| formula | case | functional | remark | result |
|---|---|---|---|---|
| CH3CH2CH2CH3/Co(0001) | - | rev-vdW-DF2 | this method missed its lab check | ΔE_ads (negative for stable adsorption) -0.44 eV; formation energy referenced to gas-phase CH4 and H2 1.51 eV |
| theta-Al2O3 (100) slab model (space group C2/m, 5 cation layers, no substrate) | indexed on a 11.8 × 2.9 × 5.6 Å cell, bare | HSE06 on r²SCAN+rVV10 geometries | this method missed its lab check; the k-mesh can miss a band edge | depth of the bulk valence band maximum below the higher of the two surface vacuum levels 10.48 eV; bulk-based ionization potential (IP) of the surface with lower E_vac 7.81 eV |